First-principles data

When MnRhPdGe in I-4m2 is calculated with DFT-r2SCAN, the mean atoms-in-molecules (AIM) basin volume for Mn is 10.3 Å³, the mean atoms-in-molecules (AIM) basin volume for Rh is 16.8 Å³, the mean atoms-in-molecules (AIM) basin volume for Pd is 16.1 Å³ and the mean atoms-in-molecules (AIM) basin volume for Ge is 13.8 Å³.

When In1 Li8 O6 in R-3, No. 148 is calculated with DFT-r2SCAN, the absorptive part of the interband relative permittivity at 3 eV is 0.41 and the absorptive part of the interband relative permittivity at 5 eV is 0.00.